Hf2Ti2CN3 [R-3m] by SevenNet-l3i5 (machine-learned potential) -> compression modulus 255 GPa
ordered Ge0.75Si0.25 [R3m], +2.4% isotropic strain within the (11-20) plane by SevenNet-0 (machine-learned potential) (remark: without LO-TO splitting) -> highest Γ-point phonon frequency 313 cm-1
NiNbO4 [P2/c] by HSE06 -> largest atomic spin magnetic moment 0.910 μB
CuAlC2O6 [R-3], +0.75% isotropic strain within the (0001) plane by PBEsol -> unit-cell parameter a 4.608 Å, c lattice constant 14.79 Å, volumetric mass density 3.855 g/cc, nearest-neighbor distance averaged over all atoms 1.449 Å, shortest bond length from Cu to its first coordination sphere 2.255 Å, first-shell Cu bond distance (max.) 2.255 Å
ordered K0.5Na0.5CrF4 [Immm] by PET-OMat-S (machine-learned potential) -> compression modulus 39 GPa
Pd [Fm-3m] by PBE -> compression modulus 169 GPa [experiment: bulk modulus 180.8 GPa (300 K)]
MgCu2 [I4/mmm], +3% strain along [100], no Poisson relaxation by PBE (remark: doubtful) -> first-shell Cu bond distance (max.) 3.219 Å
Co2Ti4Ge5 [Ibam] by PBE -> volume 14.7 Å^3/atom